DFT results

Q: What does r²SCAN-L give for LaSi2 (space group P6/mmm, hexagonal)?
A: The density of states within about 0.4 eV of the Fermi level is 0.620 states/eV per atom.